| Formula | Method | Density [g/cm³] | Energy above competing phases [meV/atom] | Cohesive energy [eV/atom] | measured |
|---|---|---|---|---|---|
| calcite-type magnesium carbonate | r2SCAN | 3.02 | -150 | 5.78 | density 3.009 g/cm³ (calcite type, 298 K, X-ray density), cohesive energy 2725 kJ/mol, or 5.649 eV per atom (standard enthalpy of atomisation) |